According to r2SCAN+rVV10, the band of the Si-O stretch of OH bonded to Si (mixed with the motion of the slab's own bonds; the 3rd highest in wavenumber of 3 such; 2 modes per cell) at the reacting site after the step O-SiHCl2* + H2O → O-SiHCl(OH)* + HCl (earlier: SiHCl3 binds at O-H and loses Cl as HCl) on amorphous SiO2 with 4.1 OH per nm² (1.5 nm² cell) (remark: such values missed their lab check in r2SCAN+rVV10; one small patch, and a learned potential made the glass; the product may have lower forms) has an intensity-weighted average harmonic wavenumber of 921 cm^-1.